{"formula": "V3In", "sg": "#65", "xc": "HSE06", "remark": "without LO-TO splitting", "highest-frequency Γ mode without LO–TO splitting [cm^-1]": 288}
{"formula": "alpha-GeTe", "sg": "R3m", "case": "at 1 GPa", "xc": "PBEsol", "remark": "without LO-TO splitting", "highest-frequency Γ mode without LO–TO splitting [cm^-1]": 115, "lab value": "GeTe (rhombohedral, R3m) at ambient pressure: highest zone-centre phonon 140 cm⁻¹ (A1 mode, Raman)"}